DFT-PBEsol predicts that TaNbN (tantalum niobium nitride) (space group Cm) (-0.75% equibiaxial strain in (001)) has a calculated band gap of 0.00 eV.

DFT-HSE06 gives Mg3CdO4 (space group R-3m) a calculated band gap of 3.81 eV.

SG4 gives ordered HgGe$_{0.5}$Si$_{0.5}$P$_{2}$ (space group I$\bar{4}$) a calculated band gap of 0.74 eV.

evGW@r2SCAN predicts that K$_{3}$Cd$_{2}$F$_{7}$ (potassium cadmium fluoride) (space group I4/mmm) (at the lattice parameters of K$_{3}$Zn$_{2}$F$_{7}$) has a calculated band gap of 7.75 eV.